Simulation summary

Ti2AlN [P63/mmc], Re migration by the vacancy mechanism, on Al's site, paired with a vacancy of Al / DFT (r2SCAN) (remark: not checked against measurements) / binding energy of the solute–vacancy pair (positive values mean binding) 0.06 eV
NbC [Fm-3m], vacancy-mediated tantalum diffusion, on the Nb sublattice, in a pair with one Nb vacancy / DFT (r2SCAN) (remark: not checked against measurements) / binding energy of the solute–vacancy pair (positive values mean binding) 0.04 eV
TiSi2 [Cmcm], vacancy-mediated tantalum diffusion, on the Ti site, paired with a V_Ti, axes a < c < b / optB86b-vdW on r2SCAN geometries (remark: not checked against measurements) / binding energy of the solute–vacancy pair (positive values mean binding) 0.15 eV
MoN [Pnma], Ir migration by the vacancy mechanism, on Mo's site, paired with a vacancy of Mo, axes b < c < a / PBEsol on r2SCAN geometries (remark: not checked against measurements; the perfect host can distort, which makes this less sure) / binding energy of the solute–vacancy pair (positive values mean binding) 0.57 eV
ZrB2 [P6/mmm], vacancy-mediated indium diffusion, on the Zr sublattice, in a pair with one Zr vacancy / DFT (r2SCAN) (remark: not checked against measurements; may not be converged with the cell's size) / binding energy of the solute–vacancy pair (positive values mean binding) 0.13 eV
Ti3SiC2 [P6_3/mmc], vacancy-mediated sodium diffusion, on the Si sublattice, in a pair with one Si vacancy / PBEsol on r2SCAN geometries (remark: not checked against measurements) / binding energy of the solute–vacancy pair (positive values mean binding) -0.04 eV
AuAl2 [Fm-3m], Zr migration by the vacancy mechanism, on Al's site, paired with a vacancy of Al / PBEsol on r2SCAN geometries (remark: not checked against measurements) / binding energy of the solute–vacancy pair (positive values mean binding) 0.24 eV
ZrC [Fm-3m], vacancy-mediated palladium diffusion, on the C sublattice, in a pair with one C vacancy / PBEsol on r2SCAN geometries (remark: not checked against measurements) / binding energy of the solute–vacancy pair (positive values mean binding) 0.19 eV
HfC [Fm-3m], vacancy-mediated calcium diffusion, on the Hf sublattice, in a pair with one Hf vacancy / RPBE on r2SCAN geometries (remark: not checked against measurements) / binding energy of the solute–vacancy pair (positive values mean binding) 1.52 eV
Ta2AlC [P6_3/mmc], vacancy-mediated scandium diffusion, Sc substituting for Al together with an Al vacancy as the initial state, whose lowest-energy solute-vacancy complex places Sc on an Ta site / DFT (r2SCAN) (remark: not checked against measurements; the host rearranges differently round the pair and the lone vacancy) / binding energy of the solute–vacancy pair (positive values mean binding) 0.12 eV
OsAl [Pm-3m], Sn migration by the vacancy mechanism, on Al's site, paired with a vacancy of Al / RPBE on r2SCAN geometries (remark: not checked against measurements; in the lowest pair an atom of Os has filled the Al vacancy and left its own site empty) / binding energy of the solute–vacancy pair (positive values mean binding) 0.49 eV
RuTi [Pm-3m], vacancy-mediated antimony diffusion, on the Ru sublattice, in a pair with one Ru vacancy / optB86b-vdW on r2SCAN geometries (remark: not checked against measurements; a structure wasn't relaxed in its final electronic state) / binding energy of the solute–vacancy pair (positive values mean binding) 0.25 eV